Ti3CN2 (P-3m1), +1.6% biaxial strain in the (0001) plane, other dimensions held / GFN1-xTB (tight binding) / strain energy 9.427 meV/atom / mean in-plane stress σ_∥ (positive = tensile) 8.456 GPa